Compound; Symmetry; System; Theory; Result
Zr4Se7S; -; sheet; DFT (PBEsol); formation energy -1.21 eV per atom
ZrWN2; P-6m2; -; MACE-MPA-0 (machine-learned potential); formation energy -0.77 eV per atom
CaCH2Se3Cl; C2/m; -; DFT (PBEsol); mean distance from the Se site to its first shell of neighbours 1.686 Å
yttrium scandate; R-3; -; MACE-MPA-0 (machine-learned potential); volume 13.3 Å³ per atom
TiHfCN; R3m; +1.5% uniaxial strain along [0001]; PET-OMAD-S (machine-learned potential); "energy relative to the unstrained cell 2.726 meV/atom; uniaxial stress, positive in tension 5.463 GPa"
HfZr2VO8; Amm2; -; DFT (PBEsol); "density 7.068 g/cm³; mean distance to the nearest neighbour 2.002 Å; lattice constant a 3.501 Å; lattice constant b 7.057 Å; lattice constant c 10.27 Å; mean distance from the V site to its 4 nearest neighbours 1.946 Å"
MoReS3Te; P3m1; -; DFT (PBE); density of states within about 0.2 eV of the Fermi level 0.359 states/eV per atom
Zr6Co7Al16; Fm-3m; uniaxial strain ε = -1% along [001]; DFT (PBEsol); volume 14.6 Å³ per atom